Calculated properties

We ran optB86b-vdW on Mo3 Re1 S8 (#8) (remark: doubtful: it includes the strain energy of another functional's geometry) and found that its enthalpy of formation is -0.9 eV atom⁻¹.

When Al9 Nb1 Ta2 (#12) is calculated with PET-OMat-S (machine-learned potential), the enthalpy of formation is -0.4 eV atom⁻¹.

We ran DFT (PBE) on Co8 Ta1 Ti2 W1 (#156) and found that its enthalpy of formation is -0.2 eV atom⁻¹.

We ran DFT (PBE) on CuCrF4 (Cmmm) and found that its enthalpy of formation is -2.0 eV atom⁻¹.

When Al1 Ga1 O6 Ti2 (#146) is calculated with MACE-MPA-0 (machine-learned potential), the enthalpy of formation is -2.7 eV atom⁻¹.

We ran r2SCAN meta-GGA on B3 C1 Nb6 (#38) and found that its enthalpy of formation is -0.6 eV atom⁻¹.

We ran DFT (PBEsol) on Fe5CoNi2 (Cmm2) and found that its enthalpy of formation is 0.0 eV atom⁻¹.

When MgMn6Ge6 (P6/mmm) is calculated with r2SCAN meta-GGA, the enthalpy of formation is -0.1 eV atom⁻¹.

We ran MACE-MPA-0 (machine-learned potential) on Ti4Pt4Sn3Pb (P-43m) and found that its enthalpy of formation is -0.8 eV atom⁻¹.

When As2 Ba1 Ni2 (#12) is calculated with DFT (PBE), the enthalpy of formation is -0.6 eV atom⁻¹.

When Sn1 Ta1 Te4 (#10) is calculated with PBE+D3(BJ), the enthalpy of formation is -0.2 eV atom⁻¹.

We ran PET-OMat-S (machine-learned potential) on Cu4 Ru4 Tb1 Y1 Zr2 (#156) and found that its enthalpy of formation is -0.2 eV atom⁻¹.

When barium tetrafluorostannate (BaSnF4) (#129) is calculated with PBE+D3(BJ), the enthalpy of formation is -3.1 eV atom⁻¹.

We ran revPBE on ordered Cs2Te0.5Se2.5 (#8) (remark: doubtful: it includes the strain energy of another functional's geometry) and found that its enthalpy of formation is -0.8 eV atom⁻¹.

When Ba2 Br3 Fe4 P3 (#38) is calculated with DFT (PBEsol), the enthalpy of formation is -0.7 eV atom⁻¹.

We ran LAK on O4 Sn1 Ti1 (#14) (remark: doubtful: it includes the strain energy of another functional's geometry) and found that its enthalpy of formation is -2.5 eV atom⁻¹.